Computed values

When HfW2 on GaN(10-10) is calculated with r²SCAN, the interfacial energy is 0.80 J/m2.
We ran r²SCAN on Si (001) covered by ScIr and found that its interfacial energy is 0.38 J/m2.